{"compound": "GeV₄S₈", "space_group": "No. 119", "method": "DFT-r2SCAN", "electron density-of-states effective mass [m₀]": 0.84, "Nc at room temperature [cm^-3]": 1.9e+19, "energy of the next same-spin conduction band above the lowest conduction band [eV]": 0.52, "valence-band hole effective mass [m₀]": 4.1, "hole density-of-states effective mass [m₀]": 6.2, "effective DOS Nv (T = 300 K) [cm^-3]": 3.9e+20}